Q: What does r2SCAN+rVV10 give for a (100)-oriented Ge4SiS6 surface (Cc, #9)?
A: The specific surface energy is 0.15 J m-2.

Task: estimate the hybrid HSE06, at 300 K with vibrations result for MnGeO4 (Cmmm).
Answer: V(300 K) from first-order QHA with HSE06 9.30 Å³/atom

Task: estimate the DFT-r2SCAN result for Ta5Sn2Ge (I4/mcm, #140).
Answer: magnetic moment per atom 0.00 μ_B/atom

Task: estimate the r2SCAN+rVV10 result for Cd4Mn5SbTe8 (I-4m2, #119).
Answer: maximum magnetic moment on an individual atom 4.35 μ_B, saturation magnetic polarisation Js 0.28 T, absolute spin polarisation at the Fermi level 100 % and energy change from FM to the most stable non-FM ordering -9 meV per magnetic atom

Q: What does DFT-r2SCAN give for Ca6RuBi2 (P21/c)?
A: The V/N is 33.1 Å³/atom.

Task: estimate the Boltzmann equation in r2SCAN result for P2O5 (P41212) (temperature: 300, grain: 20).
Answer: average κL at room temperature (BTE, r2SCAN) 14.61 W/(m·K), lowest directional κL at room temperature (r2SCAN, phonon BTE) 8.70 W/(m·K), κph anisotropy ratio (max/min, 300 K, r2SCAN-BTE) 3.04, mean relative phonon linewidth at room temperature (BTE, r2SCAN) 0.85 %, wave-like tunneling fraction of the lattice thermal conductivity at room temperature from the Boltzmann transport equation with r2SCAN 3.36 % and average lattice thermal conductivity at room temperature for a grain size of 20 nm (r2SCAN) 5.8 W/(m·K)

Q: What does DFT-r2SCAN give for a (001)-oriented orthorhombic CaSiN2 surface?
A: The specific surface energy is 1.52 J m-2.

Q: What does r2SCAN, quasi-harmonic to first order give for NaLi4F5 (R-3m)?
A: The mean linear thermal expansion coefficient at room temperature from r2SCAN is 37.2 ppm/°C, the Grüneisen γ (300 K, r²SCAN) is 1.86 and the αV BT (300 K, r²SCAN) is 7.22 MPa/K.

Task: estimate the DFT-r2SCAN result for MoCoB (Pnma, #62).
Answer: minimum over directions of the r2SCAN phonon-limited resistivity ρ at room temperature 29.57 uOhm cm, resistivity anisotropy ρ_max/ρ_min (r2SCAN) 1.71, electron-phonon resistivity at 77 K in the Ziman approximation 3.16 uOhm cm, r2SCAN phonon-limited TCR at room temperature 0.427 % per K, Drude mean free time of electrons at room temperature from the r2SCAN functional 33.2 fs and intraband plasma energy at the r2SCAN level 1.91 eV

Q: What does Boltzmann equation in the hybrid HSE06 give for BaFe2O4 (P21) (temperature: 300)?
A: The mean phonon Γ/ω (HSE06, 300 K) is 4.2 % and the off-diagonal share of the phonon thermal conductivity at room temperature calculated with HSE06 is 37 %.

Q: What does DFT-r2SCAN give for K6(XeO6)(O2) (P-1, #2)?
A: The computed EP at the smallest direct gap is 0.00 eV.

Task: estimate the r2SCAN+rVV10 result for a (40-1)-oriented PdV2Se6 surface (C2/m, #12).
Answer: work function φ 5.44 eV